| Crystal | Symmetry | System | Functional | Remark | Fermi level above the bulk VBM at which the defect at the core changes between charge states +2 and +1 [eV] | Fermi level above the bulk VBM at which the defect at the core changes between charge states +1 and -1 [eV] | Charge transition level ε(+3/+2) in the bulk, relative to the VBM [eV] | Charge transition level ε(+2/+1) in the bulk, relative to the VBM [eV] | Charge transition level ε(+1/0) in the bulk, relative to the VBM [eV] | Charge transition level ε(0/-1) in the bulk, relative to the VBM [eV] |
|---|---|---|---|---|---|---|---|---|---|---|
| hexagonal carborundum | P63mc | Cl_C at a 90° C-core Shockley partial on the (0001) basal plane, 4H polytype, Burgers vector 1/3⟨1-100⟩, line along ⟨11-20⟩, glide plane (0001), core structure: glide set, with the single-period reconstruction, one defect per 12.3 Å of line | r²SCAN | not checked against measurements | 0.99 | 1.59 | 1.36 | 1.81 | 2.05 | 2.45 |